DFT results

Q: What does PBE0-D3(BJ)//ωB97X-D3(BJ) give for the reactant complex of the gas-phase ligand exchange Mo(CH2CHCH2)Cp(CO)2 + Al(CH3)2Cl → MoCpCl(CO)2 + Al(CH2CHCH2)(CH3)2 (total electron spin 0) (remark: not checked against measurements)?
A: The relative enthalpy at 298 K (vs. separated reactants) is -70.1 kJ/mol.

Task: estimate the ωB97M-V//ωB97X-D3(BJ) result for the pre-reaction adduct of the vapor-phase abstraction Al(N(CH3)2)3 + CH3 → Al(CH3NCH2)(N(CH3)2)2 + CH4 (spin doublet) (remark: not checked against measurements).
Answer: relative enthalpy at 298 K (vs. separated reactants) -82.1 kJ/mol

Q: What does PBE0-D3(BJ)//ωB97X-D3(BJ) give for the product complex of the gas-phase reaction Hf(CH3O)(MeCp)2(CH3) + Si(NH2)4 → Hf(CH3O)(MeCp)(CH3)(NH2) + Si(NH2)3(cyclo[C(CH3)CHCHCHCH]) (singlet; second reactant: a molecular model of an amino group; surface modeled: silicon nitride) (remark: not checked against measurements)?
A: The relative enthalpy at 298 K (vs. separated reactants) is 50.1 kJ/mol.

Q: What does PW6B95-D3(BJ)//ωB97X-D3(BJ) give for the gas-phase adduct of MoCl4 with Si2Cl6 preceding the silylation step that forms Mo(SiCl3)Cl3 and SiCl4 (triplet state) (remark: not checked against measurements)?
A: The relative enthalpy at 298 K (vs. separated reactants) is -13.4 kJ/mol.

Task: estimate the r2SCAN-D4//ωB97X-D3(BJ) result for the gas-phase Hf(CH3O)4 + GeH4 ligand-exchange product complex before dissociation into HfH(CH3O)3 and GeH3OCH3 (total electron spin 0) (remark: not checked against measurements).
Answer: relative enthalpy at 298 K (vs. separated reactants) 82.6 kJ/mol

Q: What does ωB97M-V//ωB97X-D3(BJ) give for the pre-reaction complex for the gas-phase abstraction reaction AlH(CH3)2 + O → AlH(CH2)(CH3) + OH (triplet state) (remark: not checked against measurements)?
A: The relative enthalpy at 298 K (vs. separated reactants) is -156.2 kJ/mol.

Task: estimate the r2SCAN-D4//ωB97X-D3(BJ) result for an intermediate of the gas-phase oxidative addition Rh(MeCp) + PH3 → RhH(MeCp)(PH2) (triplet, with both the old and the new bonds) (remark: not checked against measurements).
Answer: relative enthalpy at 298 K (vs. separated reactants) -161.8 kJ/mol

Q: What does PBE0-D3(BJ)//ωB97X-D3(BJ) give for an intermediate in the gas-phase formation of WH(CH3)5 and AlH2(CH3) from W(CH3)6 and AlH3 via ligand exchange (singlet state, after bond formation but before bond cleavage) (remark: not checked against measurements)?
A: The relative enthalpy at 298 K (vs. separated reactants) is -117.0 kJ/mol.

Q: What does PBE0-D3(BJ)//ωB97X-D3(BJ) give for the reactant-side complex in the gas-phase protolytic ligand exchange ZrCl4 + CH3C(O)OH → Zr(CH3C(O)O)Cl3 + HCl (total electron spin 0) (remark: not checked against measurements)?
A: The relative enthalpy at 298 K (vs. separated reactants) is -83.0 kJ/mol.

Q: What does ωB97M-V//ωB97X-D3(BJ) give for the reactant complex of the gas-phase reaction MoCp2 + Si(OH)(NH2)3 → MoH(OSi(NH2)3)Cp2 (triplet; second reactant: a molecular model of a silanol on nitride; surface modeled: silicon nitride) (remark: not checked against measurements)?
A: The relative enthalpy at 298 K (vs. separated reactants) is -29.6 kJ/mol.

Q: What does ωB97M-V//ωB97X-D3(BJ) give for the reactant complex of the gas-phase oxidative addition Ir(acac)(cod) + N2H4 → Ir(acac)(NH2)2(cod) (singlet; acac: acetylacetonate, cod: 1,5-cyclooctadiene) (remark: not checked against measurements)?
A: The relative enthalpy at 298 K (vs. separated reactants) is -20.8 kJ/mol.

Q: What does PBE0-D3(BJ)//ωB97X-D3(BJ) give for an intermediate of the gas-phase protolysis Co(EtCp)2 + HCl → Co(EtCp)Cl + EtCpH (doublet, whose only reacting bonds are the old Co-C and the new H-C; EtCpH: 1-ethylcyclopentadiene) (remark: not checked against measurements)?
A: The relative enthalpy at 298 K (vs. separated reactants) is 62.5 kJ/mol.

Q: What does PW6B95-D3(BJ)//ωB97X-D3(BJ) give for an intermediate in the gas-phase formation of Sc(CH3)3 and Al(CH3)2Br from Sc(CH3)2Br and Al(CH3)3 via ligand exchange (singlet state, after bond formation but before bond cleavage) (remark: not checked against measurements)?
A: The relative enthalpy at 298 K (vs. separated reactants) is -137.1 kJ/mol.

Q: What does PW6B95-D3(BJ)//ωB97X-D3(BJ) give for an intermediate of the gas-phase silylation Rh(Me-amd)(CO)2 + Si2H6 → Rh(SiH3)(CO)2 + SiH3N(C(CH3)(NCH3))(CH3) (singlet, whose only reacting bonds are the old Rh-N and the new Rh-Si; Me-amd: N,N'-dimethylacetamidinate) (remark: not checked against measurements)?
A: The relative enthalpy at 298 K (vs. separated reactants) is -53.7 kJ/mol.

Task: estimate the PBE0-D3(BJ)//ωB97X-D3(BJ) result for the reactant adduct in the vapor-phase protolysis step Al(CH3)2Cl + CH3CH2OH → Al(CH3CH2O)(CH3)2 + HCl (total electron spin 0) (remark: not checked against measurements).
Answer: relative enthalpy at 298 K (vs. separated reactants) -97.2 kJ/mol

Q: What does PBE0-D3(BJ)//ωB97X-D3(BJ) give for the product complex of the gas-phase ligand exchange Rh(Me-amd)(CO)2 + Zn(C2H5)2 → Rh(C2H5)(CO)2 + Zn(Me-amd)(C2H5) (singlet; Me-amd: N,N'-dimethylacetamidinate) (remark: not checked against measurements)?
A: The relative enthalpy at 298 K (vs. separated reactants) is -109.0 kJ/mol.